Simulation summary

Crystal, Case, Method, Remark, Result
a-GaZnO (Ga:Zn = 1:5), "Ga atom (bonded to 4 O; 3.08 Å from the defect) at an O vacancy (charge +2; the missing O was bonded to 1 Ga and 3 Zn; nearest metals Zn at 2.3 Å, Zn at 2.4 Å, Zn at 2.5 Å, Ga at 3.1 Å and Zn at 3.4 Å)", LAK on r²SCAN geometries, such values missed their lab check; a learned potential made the glass; includes a lasting rearrangement of the glass, NQCC C_Q for Ga-71 23.5 MHz
O_i point defect near the interface of a-La₂O₃ on a-SiO₂, "depth 4.8 Å in amorphous SiO₂ measured from interface 2, bonds to 1 O and 1 Si in the 0 charge state and to 2 Si in the -2 state", HSE06 hybrid DFT, one site in one model; includes a wider rearrangement of the stack; the defect moves or rebonds away from this site; not converged with the cell's size; its depth differs with its charge; this method missed its lab check; includes rebonding, configuration coordinate displacement ΔQ for the 0/-2 transition 26.5 amu^½ Å
clean Si(001) 2×1, "reaction SiH2Cl2(g) → SiHCl2* + H* (dissociative adsorption; SiHCl2 goes to the Sb atom and H to the Si atom) at the two atoms of one dimer (bare Si and bare Sb), lateral cell area of 2.36 nm²", r²SCAN+rVV10, not checked against measurements; a bare dimer is flat rather than buckled in some state, "adsorption energy before reaction (negative if bound) -0.49 eV; reaction energy for the lowest-energy site found, from separated reactants to product -0.85 eV"
bare Ni(111) surface, "ordered monolayer of the carboxylic acid C13H23F3O2 (R-COOH → RCOO* + ½ H2, R = 12,12,12-trifluorododecyl), Γ = 3.21 molecules nm⁻², 1/cell", rev-vdW-DF2, this kind of calculation missed its lab check; such tilts were far too large, tail tilt angle θ from the surface normal 55 degrees